Simulation summary

According to PBEsol, In3AlP4 [Cm] has an effective mass of electrons of 0.09 m₀.